Computed values

## bare RuAl(110) surface, etch step HBr(g) → Br (on 2 Ru) + H (on 2 Ru) (HBr breaking its H-Br bond), 1.00 nm^2 surface supercell
r2SCAN+rVV10 results
remark: not checked against measurements; no saddle was found; r2SCAN+rVV10's magnetism here may be an artefact
energy barrier from the start of the reaction path: 0.00 eV

## CCCH₂CH(O)CC* → CCCH₂CHO* + C2* on W(110)
harmonic transition-state theory on r2SCAN+rVV10//rev-vdW-DF2 results
remark: the same calculation in rev-vdW-DF2 missed its lab check on barriers; the barrier may be too low, as DFT didn't follow the whole path
log₁₀ of the forward rate constant kf (s⁻¹) at 200 °C: 6.4
log₁₀ of the forward rate constant kf (s⁻¹) at 300 °C: 7.7
log₁₀ of the forward rate constant kf (s⁻¹) at 400 °C: 8.6
log10 of the reverse reaction rate per site in s⁻¹ at unit coverages and 300 °C: 3.0

## Heusler GaNbNi₂ [Fm-3m], r2SCAN lattice parameters and atomic positions
r2SCAN with spin–orbit coupling results
remark: the lattice has imaginary phonons at 295 K in one or more functionals
average carrier speed at the Fermi level: 3.96 ×10⁵ m/s

## amorphous InGaZnO₄ quenched at 270 K/ps, O atom (bonded to 1 In and 2 Zn; to 2 In and 2 Zn without the defect; 2.52 Å from the defect) at an O vacancy holding one H (charge -1; as H on metal; the missing O was bonded to 1 In, 1 Ga and 2 Zn; nearest metals Ga at 1.9 Å, In at 2.2 Å, Zn at 2.2 Å, Zn at 2.7 Å and Zn at 3.6 Å)
DFT (r2SCAN) results
remark: not checked against measurements; a learned potential made the glass; it may ionize in a larger cell; metals trap two of the electrons, and in HSE06 such forms are almost never as stable as charge +1; without the cell's charged background, about 0.2 eV higher per unit of positive charge; with the core hole its sign may differ
initial-state oxygen 1s core-electron binding energy minus its mean value in the film without defects: 0.27 eV
O 1s BE shift (initial state only, same atom, defective minus pristine): 0.04 eV

## two-atom system of uncharged Zr and Tl in free space, lowest electronic state found, relative to the separated-atom limit
scalar-relativistic CCSD(T) results
remark: not checked against measurements
E_int at R = 0.35 Å: 10894.4 eV

## amorphous In-Ga-Zn oxide (In:Ga:Zn = 4:2:3), O atom (bonded to 2 In and 1 Zn; to 2 In and 2 Zn without the defect; 3.56 Å from the defect) at an O vacancy holding two H (charge +2; as one H on metal and a hydroxyl; the missing O was bonded to 3 In and 1 Zn; nearest metals In at 2.0 Å, Zn at 2.1 Å, In at 2.3 Å, In at 2.7 Å and Ga at 3.1 Å)
LAK on r2SCAN geometries results
remark: such values missed their lab check; a learned potential made the glass
¹⁷O quadrupole coupling constant (C_Q): 5.39 MHz

## chlorine-covered 2×1 silicon (001) surface, band of the Ge-Si stretch of Si bonded to three Cl and Ge (mixed with the skeletal bend at Si bonded to three Cl and Ge; symmetric Si-Cl stretch of Cl bonded to Si; one mode per cell) at the reacting site after the step SiCl2(g) + Cl* → SiCl3* (at a surface Ge atom next to Ge), supercell cross-section 2.4 nm²
DFT-PBEsol results
remark: the product may have lower forms
ω_harm: 314 1/cm

## the third intermediate in the aqueous cleavage of the Si-N bond of Si(NH2)2F-NHSiH3 (a cluster model of silicon nitride) by acid hydrolysis with H3O⁺, 3 further explicit waters, etchant at 1 mol/L, associative path; at this point: adduct
ωB97M-V/SMD//B3LYP-D4 results
Wiberg bond index of the Si–N bond to the leaving group: 0.76
IAO charge on the central Si atom: 1.85 e
partial charge on the leaving nitrogen from intrinsic atomic orbital analysis: -1.19 e
Si-O WBO (newly formed bond): 0.78